Q: What does PBEsol ΔSCF on r2SCAN+rVV10 geometries give for a Cl atom (bonded to Hf; one of 2 alike) of intact adsorbed HfCl4 on monoclinic HfO2(001) after fluorination, with 7.6 F atoms/nm² in bridge sites (at a coverage of 0.95/nm²) (remark: its lab check passed, but had no case like this; one of several forms of this termination; the surface is metastable, as it has a lower form)?
A: The Cl 2p3/2 binding energy (referenced to the vacuum level of the adsorbate-free surface, calibrated to one measured line) is 204.27 eV.